crystal; space group; case; theory; remark; result
4H-silicon carbide; -; Cu on the Si site (Cu_{Si}), 4H polytype, charge +1, spin 1, on the hexagonal site of Si, about C1 symmetry, nucleus: C with 3 Si at 1.87 Å and 1 Cu at 2.02 Å, with the most spin, mean of 2 alike; DFT-HSE06; -; "isotropic ¹³C hyperfine coupling a 28.9 MHz; axial ¹³C hyperfine coupling b (A∥ = a + 2b) 19.1 MHz; net spin on the atom (in its Voronoi cell) 0.417 electrons; net s spin on the atom (in its PAW sphere) 0.015 electrons; net p spin on the atom (in its PAW sphere) 0.224 electrons"
carbon; Fd-3m, no. 227; substitutional F dopant (F_{C}), charge +2, spin 1/2, about C3v symmetry, nucleus: C with 3 C at 1.47 to 1.48 Å, with the most spin, mean of 3 alike; DD-PBE0 on HSE06 geometries; -; "isotropic ¹³C hyperfine coupling a 43.1 MHz; axial ¹³C hyperfine coupling b (A∥ = a + 2b) 29.0 MHz; net spin on the atom (in its Voronoi cell) 0.241 electrons"
α-aluminum oxide; R-3c, no. 167; C-H pair (C_{Al}–H_{i}), charge +1, spin 1/2, about C1 symmetry, nucleus: C with 3 O at 1.38 to 1.40 Å, part of the defect and with the most spin; DFT-HSE06; this charge is never the stable one; "isotropic ¹³C hyperfine coupling a 421 MHz; axial ¹³C hyperfine coupling b (A∥ = a + 2b) 78.5 MHz; net spin on the atom (in its Voronoi cell) 0.669 electrons; net s spin on the atom (in its PAW sphere) 0.067 electrons; net p spin on the atom (in its PAW sphere) 0.390 electrons"
monoclinic zirconium dioxide; -; C in an interstitial position (C_{i}), charge +3, spin 1/2, about C1 symmetry, nucleus: C with 3 O at 1.35 to 1.39 Å and 3 Zr at 2.65 to 2.76 Å, part of the defect and with the most spin; PBEsol on HSE06 geometries; this charge is never the stable one; "isotropic ¹³C hyperfine coupling a 380 MHz; axial ¹³C hyperfine coupling b (A∥ = a + 2b) 53.3 MHz; net spin on the atom (in its Voronoi cell) 0.524 electrons"
ordered Hf0.5Zr0.5O2; Pc, no. 7; C-H pair (C_{O}–H_{i}), polar orthorhombic phase, Hf and Zr in alternate (001) planes, charge 0, spin 1/2, on the O site with 2 Hf and 1 Zr at a mean 2.11 Å, about C1 symmetry, nucleus: C with 1 H at 1.10 Å, 2 Hf at 2.15 to 2.29 Å and 1 Zr at 2.30 Å, part of the defect and with the most spin; PBEsol on HSE06 geometries; this charge is never the stable one; "isotropic ¹³C hyperfine coupling a 38.9 MHz; axial ¹³C hyperfine coupling b (A∥ = a + 2b) 56.3 MHz; net spin on the atom (in its Voronoi cell) 0.597 electrons"
sinoite (disilicon dinitride oxide); -; C-vacancy pair (C_{N}–V_{N}), charge -1, spin 1/2, about C1 symmetry, nucleus: C with 3 Si at 1.76 Å, part of the defect, 3.06 Å from the atom with the most spin; PBEsol on HSE06 geometries; -; "isotropic ¹³C hyperfine coupling a -3.05 MHz; axial ¹³C hyperfine coupling b (A∥ = a + 2b) -0.52 MHz; net spin on the atom (in its Voronoi cell) -0.004 electrons"
α-quartz silicon dioxide; -; C-C pair (C_{O}–C_{O}), charge +1, spin 1/2, about C1 symmetry, nucleus: C with 1 C at 1.30 Å and 2 Si at 1.82 to 1.88 Å, part of the defect, 1.3 Å from the atom with the most spin; PBEsol on HSE06 geometries; this charge is never the stable one; "isotropic ¹³C hyperfine coupling a -12.1 MHz; axial ¹³C hyperfine coupling b (A∥ = a + 2b) 22.9 MHz; net spin on the atom (in its Voronoi cell) 0.216 electrons"
silicon; -; Sb-C pair (Sb_{Si}–C_{i}), charge 0, spin 1/2, about Cs symmetry, nucleus: C with 3 Si at 1.77 to 1.80 Å, part of the defect, 1.77 Å from the atom with the most spin; r2SCAN on HSE06 geometries; "rough, as it's sensitive to the k-mesh; in a test radical the isotropic part was over 25% off the all-electron value"; "isotropic ¹³C hyperfine coupling a 7.07 MHz; axial ¹³C hyperfine coupling b (A∥ = a + 2b) 1.58 MHz"
HfO2; Pca21; C on O's site next to a vacancy of O, charge -1, spin 1/2, on the O site with 3 Hf at a mean 2.10 Å and the O site with 4 Hf at a mean 2.18 Å, about C1 symmetry, nucleus: C with 4 Hf at 2.08 to 2.17 Å, part of the defect, 4.42 Å from the atom with the most spin; DFT-HSE06; "this charge is never the stable one; the electron may be partly the host's own"; "isotropic ¹³C hyperfine coupling a 11.5 MHz; axial ¹³C hyperfine coupling b (A∥ = a + 2b) 5.35 MHz; net spin on the atom (in its Voronoi cell) 0.068 electrons; net s spin on the atom (in its PAW sphere) 0.002 electrons; net p spin on the atom (in its PAW sphere) 0.026 electrons"
β-silicon nitride; P63/m, no. 176; C in an interstitial position (C_{i}), charge +3, spin 1/2, about Cs symmetry, nucleus: C with 3 N at 1.41 to 1.43 Å and 2 Si at 2.18 Å, part of the defect and with the most spin; DD-PBE0 on HSE06 geometries; -; "isotropic ¹³C hyperfine coupling a 232 MHz; axial ¹³C hyperfine coupling b (A∥ = a + 2b) 61.9 MHz; net spin on the atom (in its Voronoi cell) 0.545 electrons"